Simulation summary

formula & symmetry & system & theory & result \\
\hline
As$_9$Ga$_3$In$_2$Sc$_3$Y & P31m, trigonal & - & DFT-PBEsol & D$_{calc}$ 5.946 g/cm3; average distance from each atom to its closest neighbor 2.697 angstrom; lattice constant a 6.667 angstrom; c 9.698 angstrom; As-site bond length averaged over the 6 nearest neighbours 2.751 angstrom \\
β-Cr2N & P-31m & +1.5% biaxial strain in the (0001) plane & r2SCAN+rVV10 & DOS near E$_F$ (about ±0.2 eV) 0.942 states/eV per atom \\